PBE predicts that hexagonal SnGe (P6_3mc) has an E − E(P2) of -121.1 meV per atom.